First-principles data

Crystal; Space group; Method; Formation enthalpy [eV atom⁻¹]
Ba₅Ga₆O₁₄; Cmc2₁, #36; r2SCAN+rVV10; -2.55